Computed values

Task: estimate the hybrid DFT (HSE06) result for monoclinic GaAlIn₂N₃As (space group Pm).
Answer: computed energy gap 0.00 eV

Task: estimate the HSEsol result for orthorhombic Ga₂Co₃B₂ (space group Cmmm).
Answer: computed energy gap 0.00 eV

Q: What does HSEsol give for tetragonal CdZn₂Sc₃ (space group P4/mmm) (constrained to the Sc₃Zn₂In lattice)?
A: The computed energy gap is 0.00 eV.

Experimentally, unstrained MnB (Pnma) has a band gap of 0 eV (a metal, no gap).
Task: estimate the hybrid DFT (HSE06) result for FeB-type MnB (-1% (100) biaxial strain).
Answer: computed energy gap 0.00 eV